Simulation summary

Q: What does PBEsol+U give for F substituting for O (5-fold site) in RbLiCrO4 (P31c) (12.5% F)?
A: The total magnetization of the cell is 1 Bohr magnetons and the maximum site-projected spin moment is 1.170 Bohr magnetons.

Q: What does PBEsol give for the (0 1 0) surface plane of SrAuSbSe3 (P2_1/m) (d_slab = 4.0 Å) (remark: doubtful)?
A: The mean density of states in a window of roughly ±0.2 eV centred on E_F is 0.196 states/eV per atom.

Q: What does GW (G0W0@r2SCAN) give for a neutral mercury-on-cadmium antisite defect (site 3 of 5) in Cd5Hg2ZnS8 (P1) (32-atom supercell)?
A: The theoretical largest E_g near the Fermi energy is 1.320 eV and the theoretical E_gap (HOMO-LUMO) is 1.320 eV.

Task: estimate the SevenNet-0+D3(BJ) (machine-learned potential) result for Si substituting for B in LiBC4N4 (P-43m) (1 in 4).
Answer: ΔE_sub 1.3 eV

Q: What does r2SCAN give for RuRh3Al8 (Immm)?
A: The mean density of states in a window of roughly ±0.4 eV centred on E_F is 0.353 states/eV per atom.

Task: estimate the PET-OMAD-S (machine-learned potential) result for substitutional palladium on the platinum site (8-fold site) in Pt2Te (C2/m) (1 out of 24) (remark: doubtful: it relaxed to a cell whose proportions differ from the given one's by over 8%).
Answer: ΔE_sub -0.4 eV

Q: What does r2SCAN give for InGa4PN3Sb (Cm)?
A: The alloy formation enthalpy from the Cm parent compounds InGa4P4Sb and InGa4N4Sb is 73.46 meV atom⁻¹.

Task: estimate the r2SCAN result for O substituting for F in SrMnF6 (R-3m) (1 in 24) (remark: doubtful).
Answer: total magnetization of the cell 11 Bohr magnetons and maximum site-projected spin moment 2.563 Bohr magnetons

Q: What does r2SCAN give for Sr3CaSe4 (Pm-3m)?
A: The average electron effective mass is 0.40 m0.

Task: estimate the LDA result for substitutional titanium on the cobalt site in delafossite PdCoO2 (R-3m) (1 out of 7) (remark: doubtful).
Answer: mean density of states in a window of roughly ±0.4 eV centred on E_F 0.427 states/eV per atom

Task: estimate the PBEsol result for SrFe2NAs (Cmcm) (remark: without LO-TO splitting).
Answer: highest optical phonon frequency at Γ 861 cm^-1

Q: What does MACE-MPA-0 (machine-learned potential) give for a neutral cadmium self-interstitial in sodalite-type Cd4Al6O12Te (46-atom host supercell, chemical potentials taken from the elemental phases)?
A: The defect formation enthalpy ΔH_f is 2.4 eV.

Task: estimate the r2SCAN result for substitutional silver on the strontium site in SrSnSeTe (Pmm2) (1 out of 8).
Answer: a 4.449 Å, cell parameter along the b axis 6.284 Å, lattice constant c 4.783 Å, average nearest-neighbor distance at the 6-coordinate dopant site 3.272 Å and volume change per atom -1.341 %

Q: What does rMS-RPBEl give for CaMg2Hf9N3 (P-3m1) (remark: doubtful: it includes the strain energy of another functional's geometry)?
A: The formation energy per atom is -0.5 eV/atom.

Q: What does HSE12s give for substitutional selenium on the silicon site (site 2 of 2) in coesite (SiO2) (1 out of 8)?
A: The theoretical largest E_g near the Fermi energy is 5.755 eV and the theoretical E_gap (HOMO-LUMO) is 5.755 eV.
Measurements on undoped SiO2 (phase not stated) find a band gap of 9.0 eV (300 K).

Task: estimate the r2SCAN result for the (1 0 0) surface plane of NiAg2Cu4 (I4mm) (d_slab = 6.9 Å) (remark: doubtful: the cells may differ in a second way, such as a distortion that only some of them made, so their differences needn't come from the stated change).
Answer: E_surf 1.6 J/m^2